{"compound": "SbO(AsO4)", "space_group": "P212121", "system": "(010) facet", "method": "HSE06, with the vacuum from r²SCAN+rVV10", "E_vac − E_CBM (HSE06, most stable face) [eV]": 6.67}
{"compound": "Tl2GaCl9", "space_group": "C2221", "system": "(010) surface", "method": "HSE06, with the vacuum from r²SCAN+rVV10", "E_vac − E_CBM (HSE06, most stable face) [eV]": 6.77}